First-principles data

Crystal; Symmetry; System; Method; Result
Be3SeS2; #12; -; HSE06+D3; "GH 19.86 GPa; aggregate Young's modulus Y (VRH) 50.12 GPa; enthalpy of mixing ΔH_mix from the P-3m1 end members BeSe and BeS 2.608 meV atom⁻¹; Hill-averaged Poisson ratio 0.262"
WTa3S6Te2; #1; -; MS-PBEl; density of states within about 0.4 eV of the Fermi energy 0.492 states/eV per atom
VSrO3; #11; (0 1 0) surface, 4.0 Å thick film; PBEsol; specific surface energy 0.59 J/m2
Ag2MoBr6; R-3; sheet, 1 layer; HSE06; maximum local spin moment 1.734 μ_B